First-principles data

According to r²SCAN+rVV10, an unsupported 7-cation-layer slab model of the (0001) surface of α-Al₂O₃ (corundum, R3̄c) (indexed on a 4.8 × 4.8 × 13.0 Å cell, 2×2 cell, bare, doped with 1 In for Al per 78 Å² cell, dopants in the outermost cation layer) (remark: not checked against measurements) has a mean change on doping in the bond vectors of cation layer 7 (counted from the face near the dopants) of 0.00 Å.